DFT results

## uncovered Cu(111) substrate, one impact of a neutral 25 eV Ne atom, incident along the normal, aimed at a point 0.1 Å from the highest Cu atom, on a line that passes 0.10 Å from Cu at the top and 1.36 Å from Cu 2.1 Å below the top, slab at 0 K
r2SCAN molecular dynamics results
remark: the pseudopotentials make the closest collision's repulsion too low; one trajectory, not a mean
greatest depth of the Ne (below the host's highest atom, negative above it): -1.03 Å
closest approach of the projectile to any Cu atom: 1.13 Å
greatest recoil energy of any of the slab's Cu atoms: 15.44 eV